Simulation summary

Rb$_{4}$ZrSe$_{4}$ (rubidium zirconium selenide) (P4$_{2}$/nmc, #137); r2SCAN+rVV10; particle elongation (Gibbs–Wulff construction): 1.91; ECS flatness: 1; percentage area of the main crystallographic form in the equilibrium habit: 73 %; mean surface energy of the equilibrium morphology: 0.23 J m⁻²; energy of formation for a particle 5 nanometres in size: -1.427 eV atom⁻¹; sphericity (Wulff construction): 0.827
CdSn$_{2}$As$_{2}$ (cadmium tin arsenide) (R-3m, #166); r2SCAN+rVV10; particle elongation (Gibbs–Wulff construction): 1; ECS flatness: 1.222; percentage area of the main crystallographic form in the equilibrium habit: 28 %; mean surface energy of the equilibrium morphology: 0.60 J m⁻²; energy of formation for a particle 5 nanometres in size: 0.011 eV atom⁻¹; sphericity (Wulff construction): 0.94